orthorhombic Pmc2₁ MgZnO2 with Ce at 1.3×10²¹ cm⁻³ on 6.25% of Zn sites (ordered alloy, periodic array of neutral dopants, at the undoped r2SCAN lattice, no spin-orbit coupling) was studied in DFT-r2SCAN (remark: not checked against measurements; dopant states pin the Fermi level, so the carrier count is an estimate), where its CB group velocity divided by that of the pristine host, corrected for supercell folding and taken at the level one electron per impurity atom would reach equals 0.92, its unfolded CB spectral weight at E_F assuming 1 e⁻ per dopant equals 85 %, its Ce character of the conduction band at the Fermi level corresponding to one electron per dopant equals 12 % and its wavefunction weight of the undoped conduction band on the replaced atom, at the nominal Fermi level for one electron per impurity atom equals 1.9 %.